DFT results

SnPb3O6 [R3] by r2SCAN meta-GGA (remark: doubtful: the cell and its end members may not have kept one structure) => alloy formation enthalpy from the R$\bar{3}$ parent compounds Pb$_{2}$O$_{3}$ and Sn$_{2}$O$_{3}$ 132.3 meV/atom